compound	space group	case	method	remark	result
L10 NiFe	P4/mmm	+3% strain along [100], no Poisson relaxation	PBEsol	not the ground state	mean nearest-neighbour (NN) spacing 2.455 Å; shortest Fe nearest-neighbour distance 2.455 Å; distance from iron to the furthest atom in its first coordination sphere 2.529 Å
NbS	P-6m2	+1.5% uniaxial strain along [1-100], other dimensions held	r2SCAN	-	mean nearest-neighbour (NN) spacing 2.533 Å; shortest S nearest-neighbour distance 2.533 Å; distance from sulfur to the furthest atom in its first coordination sphere 2.541 Å
Cu₃Bi₃Te₅Se	Cm	-	r2SCAN	-	mean nearest-neighbour (NN) spacing 2.692 Å; cell length c 7.322 Å; β angle of the conventional unit cell 93.69 °; average Cu-site bond length (6 nearest neighbors) 2.907 Å
laitakarite (Bi₄Se₃)	-	(101̄0) biaxial strain, ε_∥ = +2%, ε_⊥ = 0	r2SCAN+D3(BJ)	-	mean nearest-neighbour (NN) spacing 2.951 Å; shortest Bi nearest-neighbour distance 2.886 Å; distance from bismuth to the furthest atom in its first coordination sphere 3.112 Å
intermetallic RuRh₂Al₃	P3̄m1	using the RuNi₂Al₃ cell parameters	r2SCAN	-	mean nearest-neighbour (NN) spacing 2.511 Å; average Rh-site bond length (8 nearest neighbors) 2.520 Å
ruthenium gallium boride Ru₃Ga₂B₂	Cmmm	using the Ru₃Al₂B₂ cell parameters	r2SCAN	-	mean nearest-neighbour (NN) spacing 2.238 Å; average Ga-site bond length (14 nearest neighbors) 2.724 Å
V5S4Se6	P3m1	on the lattice of Sn5S4Se6	r2SCAN+D3(BJ)	-	mean nearest-neighbour (NN) spacing 2.502 Å; average V-site bond length (6 nearest neighbors) 2.530 Å
titanium molybdenum germanide TiMoGe	Pnma	+2% strain along [010], no Poisson relaxation	r2SCAN	-	mean nearest-neighbour (NN) spacing 2.585 Å; shortest Ge nearest-neighbour distance 2.545 Å; distance from germanium to the furthest atom in its first coordination sphere 2.832 Å
Li₈SnGeO₈	Amm2	+3% shear, axes [010] and [001]	r2SCAN	-	mean nearest-neighbour (NN) spacing 1.880 Å; shortest Ge nearest-neighbour distance 1.769 Å; distance from germanium to the furthest atom in its first coordination sphere 1.783 Å
V₂OF₅	C2	(001) biaxial strain, ε_∥ = -3.6%, ε_⊥ = 0	r2SCAN	-	mean nearest-neighbour (NN) spacing 1.860 Å
iron selenide Fe₃Se₄	Fd3̄m	-	r2SCAN	not the ground state; doubtful: two programs disagree under PBEsol	mean nearest-neighbour (NN) spacing 2.434 Å
Ac₄SiGeI₄	P2/m	(001) biaxial strain, ε_∥ = +2.4%, ε_⊥ = 0	rev-vdW-DF2	-	mean nearest-neighbour (NN) spacing 3.304 Å; shortest Ac nearest-neighbour distance 3.217 Å; distance from actinium to the furthest atom in its first coordination sphere 3.435 Å